Q: What does transition-state theory on HSE06-D3(BJ)//r2SCAN+rVV10 with a ωB97M-V cluster correction give for the reaction PH3(g) → PH2* + H* (dissociative adsorption) at two bonded surface atoms (bare Si and bare Si) on otherwise H-covered Si(110) (1.25 nm² cell) (remark: r2SCAN+rVV10 missed its lab check on barriers)?
A: The log10 of the number of barrier crossings per second per free site from the gas at 1 Torr, 400 °C is 3.3, the log10 of the number of barrier crossings per second per free site from the gas at 1 Torr, 600 °C is 3.1, the log10 of the number of barrier crossings per second per free site from the gas at 1 Torr, 800 °C is 3.0, the log10 of the number of barrier crossings per second per free site from the gas at 1 Torr, 1000 °C is 3.0, the log10 of the rate constant in s⁻¹ from the adsorbed state at 400 °C is 6.8 and the log10 of the rate constant in s⁻¹ from the adsorbed state at 600 °C is 8.2.

Q: What does rev-vdW-DF2 give for the reaction Ta(CH3O)N* → TaN* + CH3O* on N-terminated ε-TaN(10-11) (remark: this method missed its lab check)?
A: The activation barrier relative to the adsorbed reactant is 1.30 eV.

Q: What does DD-RSH-CAM give for tungsten on the silicon site in 4H-SiC in P63mc (at the 2a Wyckoff position with 4 C nearest neighbours, average distance 1.88 Å) (remark: spin-orbit coupling matters here, and is left out; less sure for a partly filled d or f shell; a charge may not be stable)?
A: The (0/-1) defect level above the top of the valence band is 3.23 eV and the (0/-1) defect level below the bottom of the conduction band is 0.10 eV.

Task: estimate the r2SCAN meta-GGA result for an O atom (bonded to 1 In, 1 Ga and 1 Zn; 2.93 Å from the defect) at an O vacancy (charge 0; the missing O was bonded to 2 Ga and 1 Zn; nearest metals Ga at 1.6 Å, Ga at 1.6 Å, Zn at 2.0 Å, Zn at 3.8 Å and In at 3.8 Å) in amorphous InGaZnO4 (remark: not checked against measurements; a learned potential made the glass; with the core hole its sign may differ).
Answer: initial-state ΔBE(O 1s) vs. the O mean in the defect-free film -0.17 eV and O 1s BE shift (initial state only, same atom, defective minus pristine) 0.01 eV

Task: estimate the r2SCAN meta-GGA result for an In atom (bonded to 4 O and 1 H; to 5 O without the defect; 1.93 Å from the defect) at an O vacancy holding one H (charge +1; as H on metal; the missing O was bonded to 3 In; nearest metals In at 1.9 Å, In at 2.2 Å, In at 2.8 Å, In at 3.3 Å and In at 3.6 Å) in non-crystalline In–Ga–Zn oxide with [In]:[Ga]:[Zn] = 10:1:1 (remark: such values missed their lab check, which had only other elements; a learned potential made the glass).
Answer: ¹¹⁵In nuclear quadrupole coupling constant (C_Q) 281 MHz and EFG asymmetry parameter η 0.33

Q: What does HSE06 on r2SCAN geometries give for a Zn atom (bonded to 4 O at 1.93 to 1.99 Å) in non-crystalline In–Ga–Zn oxide with [In]:[Ga]:[Zn] = 1:3:6 (no defects, quench #2) (remark: such values missed their lab check; a learned potential made the glass)?
A: The ⁶⁷Zn quadrupole coupling constant (C_Q) is 17.4 MHz.

Q: What does PBEsol + transition-state theory with r2SCAN vibrations give for W5Si3 in I4/mcm (0.2 at.% Si-rich) (remark: the same calculation in r2SCAN missed its lab check on diffusion in compounds; leaves out a mechanism that could be faster; a lower path may exist)?
A: The E_a(Si, ∥ c, 300 °C) for net transport, non-tracer is 2.98 eV, the log10 of the mass-transport (non-tracer) diffusion coefficient of Si along the c axis in cm²/s at 100 °C is -40.0, the log10 of the mass-transport (non-tracer) diffusion coefficient of Si along the c axis in cm²/s at 300 °C is -26.0 and the log10 of the mass-transport (non-tracer) diffusion coefficient of Si along the c axis in cm²/s at 400 °C is -22.1.

Task: estimate the DD-r2SCAN result for cobalt on a lattice site in Ge (M_tot = 2 μ_B at q = -1, M_tot = 3 μ_B at q = -2) (remark: depends on the cell's size; this level is far from its measurements; such values missed their lab check).
Answer: lattice relaxation energy in charge state -1, starting from the relaxed structure of charge state -2 0.03 eV, Huang–Rhys factor on the q = -1 potential energy surface, starting from the q = -2 structure 2.0, effective harmonic phonon energy of the q = -1 potential energy curve in the -1/-2 configuration coordinate diagram 13 meV, lattice relaxation energy in charge state -2, starting from the relaxed structure of charge state -1 0.03 eV, Huang–Rhys factor on the q = -2 potential energy surface, starting from the q = -1 structure 2.2 and effective harmonic phonon energy of the q = -2 potential energy curve in the -1/-2 configuration coordinate diagram 15 meV

Task: estimate the HSE06 on r2SCAN geometries result for the perfect screw dislocation in ZnTe in F-43m (Burgers vector 1/2⟨110⟩, line along ⟨110⟩, core structure: shuffle set, in the middle of a six-membered ring, dipole array with cores 21 Å apart) (remark: not checked against measurements).
Answer: E_core + E_el per unit length of dislocation 0.511 eV/Å

Task: estimate the r2SCAN ΔSCF on r2SCAN+rVV10 geometries result for a surface Al atom (bonded to 2 F and O, and to C of the adsorbate; level with the adsorbate-free surface's top heavy atom) beside reacted InMe3 (split into C2H6In (on F) and CH3 (on Al)) on amorphous Al2O3 surface at a coverage of 7.2 F atoms per nm² (coverage 0.90 × 10¹⁴ cm⁻²) (remark: its lab check passed, but had no case like this; one small patch, and a learned potential made the glass; the surface is metastable, as it has a lower form; its calibration, in a metal, may not carry over; other products may be lower).
Answer: binding energy E_b of the aluminum 2p3/2 level with respect to the vacuum level of the surface without adsorbates (calibrated to one measured line) 81.20 eV

Task: estimate the r2SCAN meta-GGA result for a freestanding nanowire (growth direction [110], diameter 1.28 nm) of Al in Fm-3m (23 atoms per unit cell).
Answer: fraction of bulk bonds broken in the ideal cut (bond cutoff 3.38 Å) 20 % and ratio of undercoordinated to total atoms N_uc/N_tot for the ideal bulk truncation 61 %

Task: estimate the DFT (PBEsol) result for a (111) superlattice of perovskite SrTiO3 and CaTiO3 (1 and 1 cation planes in turn, stress-free, space group Pmn21) (remark: not checked against measurements).
Answer: lowest Γ-point optical phonon frequency (40-atom cell, no LO-TO splitting) 40 1/cm and ω_max(Γ) (optical modes, 40-atom cell, no LO-TO splitting) 806 1/cm